First-principles data

| formula | space group | system | theory | remark | theoretical band gap with spin-orbit coupling [eV] |
|---|---|---|---|---|---|
| As₀.₇₅Ga₁.₂₅O₃ | C2/m | random solid solution | HSE06 | The cell didn't keep the structure that is given, since its atoms moved up to 1.5 Å from their sites, so its values are those of a distorted form | 3.90 |
| CoTa2Se6 | P-1 | - | r2SCAN+rVV10 | - | 0.00 |